Computed values

Crystal & Symmetry & System & Functional & Result & expt. \\
\hline
wurtzite cadmium selenide & P6₃mc, No. 186 & for T = 300 K & r2SCAN+rVV10 & lattice thermal conductivity (k_L) 5.3 W/(m K); isotopically pure lattice thermal conductivity 5.4 W/(m K); lattice thermal conductivity of a polycrystal with 100 nm grains 3.0 W/(m K); phononic thermal diffusivity 3.7 mm²/s; C_V/V 1.41 MJ/(m³ K); heat-capacity-weighted anharmonic linewidth-to-frequency ratio in percent 2.7 & thermal conductivity = 6.2 W/(m K) (wurtzite, single crystal) \\
tetragonal Sn₂ZnCdAs₄ & I4̄, No. 82 & for T = 600 K & r2SCAN+rVV10 & κ_L,a 4.5 W/(m K); κ_ph ∥ b 4.5 W/(m K); c-axis lattice thermal conductivity 4.5 W/(m K) & - \\
triclinic CrPd₂O₆ & P1̄, No. 2 & for T = 300 K & r2SCAN+rVV10 & lattice thermal conductivity (k_L) 22 W/(m K); isotopically pure lattice thermal conductivity 22 W/(m K); lattice thermal conductivity of a polycrystal with 100 nm grains 13 W/(m K); phononic thermal diffusivity 8.0 mm²/s; C_V/V 2.69 MJ/(m³ K); heat-capacity-weighted anharmonic linewidth-to-frequency ratio in percent 1.4 & - \\
monoclinic MoEuO₄F & P2₁/c, No. 14 & for T = 300 K & DFT (r2SCAN) & lattice thermal conductivity (k_L) 2.2 W/(m K); isotopically pure lattice thermal conductivity 2.2 W/(m K); lattice thermal conductivity of a polycrystal with 100 nm grains 1.7 W/(m K); phononic thermal diffusivity 1.0 mm²/s; C_V/V 2.21 MJ/(m³ K); heat-capacity-weighted anharmonic linewidth-to-frequency ratio in percent 3.2 & - \\